(100)-oriented GeSiC surface (space group I4̄m2), 6.6-Å-thick slab by PBEsol => near-Fermi-level density of states (DOS, window half-width ≈ 0.2 eV) 0.212 states/eV per atom
(101̄0)-oriented La₃AuAl₃Si₂ surface (space group P6̄2m), 6.2-Å-thick slab by r²SCAN+SOC => near-Fermi-level density of states (DOS, window half-width ≈ 0.2 eV) 0.364 states/eV per atom
IrSn₄, (100) film, thickness of about 13 Å, with substitution of the outermost Sn by Ga by MVS (remark: doubtful) => near-Fermi-level density of states (DOS, window half-width ≈ 0.2 eV) 0.500 states/eV per atom
BaMg2AgZn (space group I4mm), (100) surface, 4.6 Å film by r²SCAN (remark: doubtful) => near-Fermi-level density of states (DOS, window half-width ≈ 0.2 eV) 0.575 states/eV per atom
(010)-oriented Ni₃Si₄ surface (space group C2/m), 7.2-Å-thick slab by LDA => near-Fermi-level density of states (DOS, window half-width ≈ 0.2 eV) 0.515 states/eV per atom
LaAg2Si2 (space group I4/mmm), (100) surface, 8.5 Å film by r²SCAN+D3(BJ)+SOC => near-Fermi-level density of states (DOS, window half-width ≈ 0.2 eV) 0.461 states/eV per atom
Sc₃PdGa₂, (101) film, around 9 Å thick, {310} surface in the parent cubic setting by r²SCAN => near-Fermi-level density of states (DOS, window half-width ≈ 0.2 eV) 0.678 states/eV per atom
(101̄1)-oriented V₂WMo₂ surface (space group R3̄m), 3.6-Å-thick slab by r²SCAN => near-Fermi-level density of states (DOS, window half-width ≈ 0.2 eV) 1.430 states/eV per atom
ScHfCo₂ (space group P4/mmm) by r²SCAN => near-Fermi-level density of states (DOS, window half-width ≈ 0.2 eV) 0.349 states/eV per atom, Fermi velocity averaged over the Fermi surface 5.736 10⁵ m/s, spin polarization ratio near the Fermi energy 58.76 %, largest local magnetic moment (spin contribution) 1.196 μ_B
(112̄0)-oriented Y₂ZnGa₃ surface (space group P3m1), 8.7-Å-thick slab by HSE06 => near-Fermi-level density of states (DOS, window half-width ≈ 0.2 eV) 0.298 states/eV per atom
niobium metal (space group Fd3̄m) by r²SCAN+SOC => near-Fermi-level density of states (DOS, window half-width ≈ 0.2 eV) 0.964 states/eV per atom
(100)-oriented HfMn₂P₂ surface (space group I4/mmm), 7.6-Å-thick slab by TM (remark: doubtful) => near-Fermi-level density of states (DOS, window half-width ≈ 0.2 eV) 0.802 states/eV per atom, spin polarization ratio near the Fermi energy -17.46 %, largest local magnetic moment (spin contribution) 2.871 μ_B